| compound | symmetry | case | method | substitution energy [eV] |
|---|---|---|---|---|
| ordered AlP₀.₇₅As₀.₂₅ | No. 115 | carbon-on-phosphorus substitution (C_{P}) (site 2 of 2), under +1.5% of biaxial strain in the (001) plane, 1 in 12 | PBE | 2.84 |
| Bi₃SbTe₆ | - | arsenic-on-tellurium substitution (As_{Te}) (site 3 of 6) in a sheet, 1 in 12 | PBE | 1.27 |